First-principles data

At the r²SCAN level, Rb2LiPO4 [Cmc2_1] shows an average Rb Bader charge of 0.87 e, an average Li Bader charge of 0.89 e, an average P Bader charge of 3.84 e and an average O Bader charge of -1.62 e.
According to r²SCAN, NiMn5S8 [F-43m] has an average Ni Bader charge of 0.68 e, an average Mn Bader charge of 1.31 e and an average S Bader charge of -0.90 e.
At the r²SCAN level, Nb6Mo3Rh [P2_1/m] shows an average Nb Bader charge of 0.53 e, an average Mo Bader charge of -0.60 e and an average Rh Bader charge of -1.37 e.
At the r²SCAN+rVV10 level, C8H9F8N4NiSb [P4/nmm] shows an average Ni Bader charge of 1.34 e, an average Sb Bader charge of 3.39 e, an average C Bader charge of 0.57 e, an average N Bader charge of -1.30 e, an average H Bader charge of 0.21 e and an average F Bader charge of -0.74 e.
According to r²SCAN, Ca2AgGa12 [P4/nbm] has an average Ca Bader charge of 1.39 e, an average Ag Bader charge of -0.65 e and an average Ga Bader charge of -0.18 e.
According to r²SCAN, BaMgIn [Imm2] has an average Ba Bader charge of 1.11 e, an average Mg Bader charge of 0.81 e and an average In Bader charge of -1.92 e.
At the r²SCAN level, Zr2Rh4Ir2B [I4/mmm] shows an average Zr Bader charge of 1.84 e, an average Rh Bader charge of -0.52 e, an average Ir Bader charge of -0.90 e and an average B Bader charge of 0.20 e.
According to r²SCAN+rVV10, RbPb2LaCl8 [Pmmm] has an average Rb Bader charge of 0.85 e, an average Pb Bader charge of 1.39 e, an average La Bader charge of 2.15 e and an average Cl Bader charge of -0.72 e.